DFT results

At the HSE06 level, N on O's site with added H near the interface of amorphous HfO2 on amorphous InGaZn4O7 (2.7 Å into the amorphous InGaZn4O7 from interface 1) (remark: one site in one model; shallow levels aren't counted; the passivant doesn't stay bonded at the defect; includes a wider rearrangement of the stack) shows a lowest-formation-energy charge state with the Fermi level at the valence band edge of amorphous InGaZn4O7 of 4 e and a thermodynamically stable charge state for E_F at the a-InGaZn4O7 CBM of 0.00 e.
According to TASK, oxygen vacancy with 2 incorporated hydrogen atoms near the interface of amorphous Al2O3 on amorphous InGaZn4O7 (0.7 Å into the amorphous Al2O3 from interface 1) (remark: one site in one model; shallow levels aren't counted; the passivant doesn't stay bonded at the defect; includes a wider rearrangement of the stack) has a lowest-formation-energy charge state with the Fermi level at the valence band edge of amorphous InGaZn4O7 of 4 e and a thermodynamically stable charge state for E_F at the a-InGaZn4O7 CBM of 2 e.